DFT results

LuZnSbO [P4/nmm] / MACE-MPA-0 (machine-learned potential) (remark: doubtful: it relaxed to a cell whose proportions differ from the given one's by over 8%) / G<sub>VRH</sub> 12.75 GPa / polycrystalline Young's modulus (Hill) 36.47 GPa / stiffness matrix element C11 128.3 GPa / stiffness matrix element C12 70.22 GPa / stiffness matrix element C13 66.17 GPa / stiffness matrix element C33 120.3 GPa
Nb<sub>7</sub>Ge [I4/mmm] / MACE-MPA-0 (machine-learned potential) / G<sub>VRH</sub> 31.79 GPa / polycrystalline Young's modulus (Hill) 90.09 GPa / stiffness matrix element C11 233.4 GPa / stiffness matrix element C12 174.7 GPa / stiffness matrix element C13 149.6 GPa / stiffness matrix element C33 222.2 GPa
Mo<sub>15</sub>Co [Pm-3m] / EAM (force field) / G<sub>VRH</sub> 116.5 GPa / polycrystalline Young's modulus (Hill) 301.5 GPa / stiffness matrix element C11 413.6 GPa / stiffness matrix element C12 158.5 GPa / stiffness matrix element C44 109.7 GPa / Poisson's ratio ν<sub>H</sub> in the Hill approximation 0.294
TaNb6MoC4 [P3m1] / PET-OMAD-S (machine-learned potential) / G<sub>VRH</sub> 70.54 GPa / polycrystalline Young's modulus (Hill) 189.6 GPa / stiffness matrix element C11 370.5 GPa / stiffness matrix element C12 109.3 GPa / stiffness matrix element C13 127.6 GPa / stiffness matrix element C33 347.4 GPa
Sc<sub>4</sub>AsO<sub>4</sub> [I4/m] / MACE-MPA-0 (machine-learned potential) / G<sub>VRH</sub> 70.11 GPa / polycrystalline Young's modulus (Hill) 178.5 GPa / stiffness matrix element C11 231.1 GPa / stiffness matrix element C12 54.43 GPa / stiffness matrix element C13 84.72 GPa / stiffness matrix element C33 281.2 GPa
Rb<sub>2</sub>MgF<sub>2</sub>I<sub>2</sub> [I4/mmm] / PBEsol / G<sub>VRH</sub> 9.04 GPa / polycrystalline Young's modulus (Hill) 23.46 GPa / stiffness matrix element C11 35.81 GPa / stiffness matrix element C12 33.52 GPa / stiffness matrix element C13 7.13 GPa
WMo [Fd-3m] / PET-OMat-S (machine-learned potential) / G<sub>VRH</sub> 128.6 GPa / polycrystalline Young's modulus (Hill) 333.1 GPa / stiffness matrix element C11 472.0 GPa / stiffness matrix element C12 170.7 GPa / stiffness matrix element C44 115.7 GPa / Poisson's ratio ν<sub>H</sub> in the Hill approximation 0.295
CeNi<sub>3</sub>B<sub>2</sub> [P6/mmm] / PET-OMat-S (machine-learned potential) / G<sub>VRH</sub> 77.55 GPa / polycrystalline Young's modulus (Hill) 201.8 GPa / stiffness matrix element C11 282.2 GPa / stiffness matrix element C12 129.4 GPa / stiffness matrix element C13 118.9 GPa / stiffness matrix element C33 232.7 GPa
Mn2AlGa [P4/mmm] / SevenNet-0 (machine-learned potential) / G<sub>VRH</sub> 44.26 GPa / polycrystalline Young's modulus (Hill) 116.8 GPa / stiffness matrix element C11 143.8 GPa / stiffness matrix element C12 92.06 GPa / stiffness matrix element C13 89.48 GPa / stiffness matrix element C33 140.1 GPa
CoNi<sub>5</sub>Al<sub>2</sub> [I4/mmm] / PET-OMat-S (machine-learned potential) / G<sub>VRH</sub> 77.57 GPa / polycrystalline Young's modulus (Hill) 203.4 GPa / stiffness matrix element C11 320.4 GPa / stiffness matrix element C12 61.48 GPa / stiffness matrix element C13 151.6 GPa / stiffness matrix element C33 246.6 GPa
KLaTi<sub>2</sub>O<sub>6</sub> [P4/mmm] / r2SCAN / G<sub>VRH</sub> 111.1 GPa / polycrystalline Young's modulus (Hill) 279.6 GPa / stiffness matrix element C11 337.0 GPa / stiffness matrix element C12 102.1 GPa / stiffness matrix element C13 126.8 GPa
Cr4TlGa [P4/nmm] / PET-OMat-S (machine-learned potential) (remark: doubtful: it relaxed to a cell whose proportions differ from the given one's by over 8%) / G<sub>VRH</sub> 53.73 GPa / polycrystalline Young's modulus (Hill) 118.3 GPa / stiffness matrix element C11 132.3 GPa / stiffness matrix element C12 -1.67 GPa / stiffness matrix element C13 30.01 GPa / stiffness matrix element C33 69.25 GPa
LaRuRhPt3 [Imma] / SevenNet-l3i5 (machine-learned potential) / G<sub>VRH</sub> 60.53 GPa / polycrystalline Young's modulus (Hill) 163.8 GPa / Poisson's ratio ν<sub>H</sub> in the Hill approximation 0.353 / isotropic aggregate V<sub>P</sub> 4.393 km/s / polycrystalline shear wave velocity 2.091 km/s / Debye characteristic temperature from elastic data 264.5 K
Fe<sub>2</sub>Au<sub>6</sub>Ni [C2/m] / MACE-MPA-0 (machine-learned potential) / G<sub>VRH</sub> 37.25 GPa / polycrystalline Young's modulus (Hill) 102.6 GPa / Poisson's ratio ν<sub>H</sub> in the Hill approximation 0.377 / isotropic aggregate V<sub>P</sub> 3.491 km/s / polycrystalline shear wave velocity 1.552 km/s / Debye characteristic temperature from elastic data 206.3 K
C<sub>4</sub>H<sub>4</sub>TlI<sub>3</sub>N<sub>2</sub> [P-1] / PET-MAD-S 1.6+D3(BJ) (machine-learned potential) / G<sub>VRH</sub> 3.94 GPa / polycrystalline Young's modulus (Hill) 10.09 GPa / Poisson's ratio ν<sub>H</sub> in the Hill approximation 0.281
HgCd<sub>4</sub>Te<sub>5</sub> [R3m] / LDA / G<sub>VRH</sub> 15.12 GPa / polycrystalline Young's modulus (Hill) 40.84 GPa / stiffness matrix element C11 69.78 GPa / stiffness matrix element C12 35.35 GPa / stiffness matrix element C13 31.24 GPa / stiffness matrix element C33 73.47 GPa
CoPt<sub>2</sub>Zn [P4mm] / MACE-MPA-0 (machine-learned potential) / G<sub>VRH</sub> 68.23 GPa / polycrystalline Young's modulus (Hill) 182.8 GPa / stiffness matrix element C11 320.3 GPa / stiffness matrix element C12 107.8 GPa / stiffness matrix element C13 167.5 GPa / stiffness matrix element C33 204.3 GPa
Ca<sub>2</sub>PbCl<sub>6</sub> [P-31c] / PET-OMAD-S+D3(BJ) (machine-learned potential) / G<sub>VRH</sub> 10.42 GPa / polycrystalline Young's modulus (Hill) 26.80 GPa / maximum zone-centre phonon frequency ω<sub>max</sub> of the modelled cell 263.4 1/cm / E − E(P-31m order, 67% unlike pairs) -1.069 meV per atom / Poisson's ratio ν<sub>H</sub> in the Hill approximation 0.286
Sr<sub>2</sub>PtAuAl<sub>12</sub> [I4/mmm] / PET-OMAD-S (machine-learned potential) / G<sub>VRH</sub> 37.68 GPa / polycrystalline Young's modulus (Hill) 95.88 GPa / stiffness matrix element C11 108.7 GPa / stiffness matrix element C12 42.37 GPa / stiffness matrix element C13 53.57 GPa / stiffness matrix element C33 117.8 GPa
Sr<sub>2</sub>SeI<sub>2</sub> [R-3m], in the Sr<sub>2</sub>TeI<sub>2</sub> lattice / r2SCAN+D3(BJ) / G<sub>VRH</sub> 6.52 GPa / polycrystalline Young's modulus (Hill) 15.29 GPa / stiffness matrix element C11 31.51 GPa / stiffness matrix element C12 4.89 GPa / stiffness matrix element C13 1.80 GPa
Pb<sub>3</sub>Sn<sub>3</sub>S<sub>2</sub>Se<sub>4</sub> [P-3m1] / r2SCAN / G<sub>VRH</sub> 30.68 GPa / polycrystalline Young's modulus (Hill) 77.30 GPa / stiffness matrix element C11 92.11 GPa / stiffness matrix element C12 27.19 GPa / stiffness matrix element C13 41.24 GPa / stiffness matrix element C33 78.91 GPa
Sc<sub>4</sub>AgZn<sub>2</sub>Al [C2/m], atomic ordering with C2/m symmetry / PET-MAD-S 1.6 (machine-learned potential) / G<sub>VRH</sub> 42.82 GPa / polycrystalline Young's modulus (Hill) 107.6 GPa / maximum zone-centre phonon frequency ω<sub>max</sub> of the modelled cell 290.5 1/cm / energy relative to the ordered R-3m structure -0.062 meV per atom / Poisson's ratio ν<sub>H</sub> in the Hill approximation 0.257 / isotropic aggregate V<sub>P</sub> 5.211 km/s
Zr<sub>2</sub>IrSi<sub>2</sub> [Immm] / PET-OMat-S (machine-learned potential) / G<sub>VRH</sub> 103.1 GPa / polycrystalline Young's modulus (Hill) 258.1 GPa / Poisson's ratio ν<sub>H</sub> in the Hill approximation 0.252 / isotropic aggregate V<sub>P</sub> 6.055 km/s / polycrystalline shear wave velocity 3.487 km/s / Debye characteristic temperature from elastic data 449.4 K
WCo<sub>12</sub> [Im-3] / SevenNet-l3i5 (machine-learned potential) / G<sub>VRH</sub> 30.71 GPa / polycrystalline Young's modulus (Hill) 87.80 GPa / stiffness matrix element C11 299.6 GPa / stiffness matrix element C12 160.6 GPa / stiffness matrix element C44 16.49 GPa / Poisson's ratio ν<sub>H</sub> in the Hill approximation 0.429
NiCuGaAl [F-43m] / PET-OMat-S (machine-learned potential) / G<sub>VRH</sub> 35.26 GPa / polycrystalline Young's modulus (Hill) 97.31 GPa / stiffness matrix element C11 146.2 GPa / stiffness matrix element C12 129.6 GPa / stiffness matrix element C44 82.11 GPa / Poisson's ratio ν<sub>H</sub> in the Hill approximation 0.380
Ca<sub>4</sub>In<sub>4</sub>AsP<sub>3</sub> [Pm] / PET-OMAD-S (machine-learned potential) / G<sub>VRH</sub> 20.69 GPa / polycrystalline Young's modulus (Hill) 54.14 GPa / Poisson's ratio ν<sub>H</sub> in the Hill approximation 0.308 / isotropic aggregate V<sub>P</sub> 4.137 km/s / polycrystalline shear wave velocity 2.179 km/s / Debye characteristic temperature from elastic data 248.1 K
SrRhO<sub>6</sub>Br [P312] / SevenNet-0+D3(BJ) (machine-learned potential) / G<sub>VRH</sub> 32.65 GPa / polycrystalline Young's modulus (Hill) 86.16 GPa / stiffness matrix element C11 161.6 GPa / stiffness matrix element C12 87.59 GPa / stiffness matrix element C13 48.88 GPa / stiffness matrix element C33 83.64 GPa
WPd [P4/nmm] / PET-MAD-S 1.6 (machine-learned potential) / G<sub>VRH</sub> 65.81 GPa / polycrystalline Young's modulus (Hill) 179.7 GPa / stiffness matrix element C11 291.0 GPa / stiffness matrix element C12 248.9 GPa / stiffness matrix element C13 162.6 GPa / stiffness matrix element C33 287.1 GPa
MgCoFe<sub>2</sub>B [P4/mmm] / PBEsol (remark: doubtful: the cell is unstable against strain in DFT) / G<sub>VRH</sub> 89.27 GPa / polycrystalline Young's modulus (Hill) 229.0 GPa / stiffness matrix element C11 368.3 GPa / stiffness matrix element C12 83.46 GPa / stiffness matrix element C13 77.75 GPa / stiffness matrix element C33 366.6 GPa
FeIr<sub>3</sub> [Pm-3m] / PET-OMat-S (machine-learned potential) / G<sub>VRH</sub> 160.1 GPa / polycrystalline Young's modulus (Hill) 353.7 GPa / stiffness matrix element C11 299.9 GPa / stiffness matrix element C12 73.70 GPa / stiffness matrix element C44 202.1 GPa / Poisson's ratio ν<sub>H</sub> in the Hill approximation 0.105
CaCu [Pm-3m], in the CaZn lattice / PET-OMAD-S (machine-learned potential) / G<sub>VRH</sub> 16.80 GPa / polycrystalline Young's modulus (Hill) 42.01 GPa / stiffness matrix element C11 49.19 GPa / stiffness matrix element C12 17.45 GPa / stiffness matrix element C44 17.45 GPa / Poisson's ratio ν<sub>H</sub> in the Hill approximation 0.250
NaBiTi<sub>2</sub>O<sub>6</sub> [C2/m] / PBEsol / G<sub>VRH</sub> 38.04 GPa / polycrystalline Young's modulus (Hill) 96.61 GPa / relative energy E<sub>rel</sub> (reference: C2/c structure) 1.34 meV per atom / Poisson's ratio ν<sub>H</sub> in the Hill approximation 0.270 / isotropic aggregate V<sub>P</sub> 5.107 km/s